Simulation summary

## MnP-type RhGe, +1.6% strain applied along the [100] axis
PET-OMAD-S (machine-learned potential) results
energy difference ΔE with respect to the unstrained lattice: 1.798 meV/atom
uniaxial stress (tension positive): 2.546 GPa

## ordered In0.5Ga0.5S [P-3m1], (0001)-plane biaxial strain: +0.75%
PET-OMAD-S+D3(BJ) (machine-learned potential) results
energy difference ΔE with respect to the unstrained lattice: 0.888 meV/atom
avg. in-plane stress (+ = tension): 0.836 GPa